First-principles data

ordered Hf0.5Zr0.5O2 (P21), (001)-oriented surface, 5.3 Å slab
functional: MACE-MPA-0 (machine-learned potential)
surface energy: 1.95 J/m²

ZrGe2SiO8 (Cmmm), (100)-oriented surface, 9.3 Å slab
functional: DFT (r2SCAN)
surface energy: 1.12 J/m²

AlBAsSb (R3m), (11-20) surface, 5.8 Å film
functional: DFT (PBE)
surface energy: 0.79 J/m²

sinoite (Si2N2O), (010)-oriented surface, 8.3 Å slab
functional: DFT (PBE)
remark: doubtful: it includes the strain energy of another functional's geometry
surface energy: 2.03 J/m²